MnZnS2 in P-4m2, tetragonal, temperature: 300
functional: r²SCAN
remark: without scattering by spins
lattice thermal conductivity along the most conductive direction at 300 K (BTE, r2SCAN): 23.26 W/m·K
κ_L (avg., isotopically pure, 300 K, r2SCAN-BTE): 23.86 W/m·K
a-axis lattice thermal conductivity at 300 K (r2SCAN, phonon BTE): 23.26 W/m·K
r2SCAN lattice thermal conductivity κ_L in the b direction at 300 K from the phonon Boltzmann equation: 23.26 W/m·K
lattice thermal conductivity along [001] at 300 K obtained by solving the BTE with r2SCAN force constants: 21.94 W/m·K

InLaPbTe3 in Imm2, orthorhombic
functional: r2SCAN+rVV10
density: 6.63 g/cm³
energy above the lowest-energy combination of other phases: 83 meV per atom
cohesive energy: 3.88 eV atom⁻¹

Ga8Y3C6 in P6/mmm, hexagonal
functional: rev-vdW-DF2
enthalpy of formation: -0.28 eV atom⁻¹

HfPtTe4 in P2_1/m, monoclinic
functional: vdW-DF3-opt2
density: 8.78 g/cm³
energy above the lowest-energy combination of other phases: 53 meV per atom
DOS at the Fermi level: 0.33 per eV per atom